Task: estimate the r2SCAN with semicore states result for an O atom (bonded to 2 In and 1 Zn at 1.83 to 2.20 Å) in amorphous InGaZnO4 of low density (4.75 g/cm³) (defect-free, quenched sample 8) (remark: such values missed their lab check; a learned potential made the glass).
Answer: ¹⁷O QCC (C_Q) 4.10 MHz